Calculated properties

compound & symmetry & case & theory & result \\
\hline
K2SCl4Br2 & I4/m & - & DFT (PBEsol) & formation energy from the elements -1.05 eV atom⁻¹ \\
(11-20)-oriented Pd$_2$AsTe surface & P-6m2, No. 187 & film 4.0 angstroms in thickness & HSE06 hybrid DFT & computed energy gap 0.00 eV \\
(11-20)-oriented RbCeSe$_2$ surface & R-3m, No. 166 & film 4.3 angstroms in thickness & r2SCAN+SOC & net magnetic moment μ 0.25 μB/atom \\
(110)-oriented MnCo$_5$Ga$_4$ surface & P4/mmm, No. 123 & film 4.0 angstroms in thickness & DFT (PBEsol) & vacuum work function 4.75 eV \\